Calculated properties

GeSiO4 (space group Cmmm); r2SCAN meta-GGA; density: 5.346 g/cm³; mean distance to the closest neighbouring atom: 1.803 Å; cell length a: 6.045 Å; b lattice parameter: 6.111 Å; unit-cell edge length c: 2.770 Å; Ge-site bond length averaged over the 6 nearest neighbours: 1.873 Å
Na3LiCl2I2 (space group #5); r2SCAN meta-GGA; density: 2.507 g/cm³; mean distance to the closest neighbouring atom: 2.597 Å; cell length a: 13.74 Å; b lattice parameter: 6.544 Å; unit-cell edge length c: 6.473 Å; cell angle beta (conventional cell): 114.2 degrees